## PrNiZn [P-62m], (20-21) surface, no spin
r2SCAN results
γ_surf: 1.1 J/m2

## YAgCs2Br6 (101) surface [I4/m]
r2SCAN results
γ_surf: 0.2 J/m2